harmonic transition-state theory on optB88-vdW//rev-vdW-DF2 predicts that C2H2* → 2 CH* on O-precovered Rh(111) (11.9 O/nm²) (lateral cell area: 1.01 nm²) (remark: the same calculation in rev-vdW-DF2 missed its lab check on clean surfaces' barriers; the layer rearranges into a higher form than its reference, and a lower one may exist; any barrier to entering the layer is left out) has a log10(sr) at 300 °C, with sr the reactive sticking coefficient without blocking by the layer of -5.4.
binary-encounter-Bethe (BEB) theory on Hartree-Fock orbitals with an ωB97M-V threshold gives gaseous ReO2Cl2 (name: dichlorodioxorhenium) (remark: not checked against measurements; its ionization threshold is unsure; Hartree-Fock's electronic state may differ from DFT's) a total electron impact ionisation cross-section at 70 eV of 11.5 Å², a total electron impact ionisation cross-section at 100 eV of 11.5 Å², a total electron impact ionisation cross-section at 200 eV of 9.59 Å², a total electron impact ionisation cross-section at 500 eV of 5.84 Å² and a total electron impact ionisation cross-section at 1000 eV of 3.59 Å².